formula	symmetry	case	method	result
palladium	-	(001) surface slab, around 14 angstroms thick, outermost palladium swapped out for platinum	PBEsol	computed band gap 0.0 eV
Al₂Ga₂PSb₃	No. 38	neutral lithium interstitial (Liᵢ), supercell of 32 atoms	PBEsol	computed gap between filled and empty levels 0.000 eV
Hf₄AuCu	No. 12	(1 0 0)-oriented surface, slab thickness = 11.4 Å	PBE	surface energy 2.6 J/m²
zirconium mononitride	No. 194	-	PBE	density of states within about 0.2 eV of the Fermi level 0.250 states/eV per atom